crystal & space group & case & functional & remark & result \\
\hline
Au3SeF2 & Immm & - & DFT (r2SCAN) & - & N(E) within ~0.2 eV of E$_{F}$ 0.207 states/eV per atom \\
yttrium gallium telluride Y$_{2}$GaTe & R$\bar{3}$m & - & hybrid DFT (HSE06) & - & calculated energy gap 0.00 eV \\
titanium gallium nitride Ti$_{2}$GaN & R$\bar{3}$m & at a pressure of 5 GPa & DFT (PBEsol) & without LO-TO splitting & highest optical phonon frequency at Γ 635 cm⁻¹ \\
intermetallic NaAuZn$_{2}$Sn & I4mm & - & SevenNet-l3i5 (machine-learned potential) & - & atomic volume 21.7 Å³ per atom \\
lithium ruthenium oxide LiRuO$_{3}$ & P2$_{1}$/m & - & PBEsol+DMFT & - & largest long-lived d-shell local moment in the paramagnetic state 0.622 μ_B; largest instantaneous d-shell magnetic moment 1.767 μ_B; QP mass enhancement 1.662 \\
zirconium aluminum phosphide Zr$_{6}$Al$_{2}$P & P$\bar{6}$2m & - & hybrid DFT (HSE06) & - & calculated energy gap 0.00 eV \\
TaSi & P213 & - & hybrid DFT (HSE06) & doubtful: it includes the strain energy of another functional's geometry & formation enthalpy -0.54 eV per atom \\
Cs2MnCl4Br2 & I4/mmm & - & DFT (r2SCAN) & - & calculated energy gap 0.94 eV \\
Ni3C & R-3c & - & SCAN & - & N(E) within ~0.2 eV of E$_{F}$ 0.618 states/eV per atom \\
Ru2ZrN & Cmmm & - & HISS & - & calculated energy gap 0.00 eV \\
CaLaTeSe & R3m & - & hybrid DFT (HSE06) & doubtful: it includes the strain energy of another functional's geometry & formation enthalpy -1.96 eV per atom \\
intermetallic Ni$_{4}$AuAl$_{3}$ & P4/mmm & - & OFR2 & doubtful: it includes the strain energy of another functional's geometry & formation enthalpy -0.50 eV per atom \\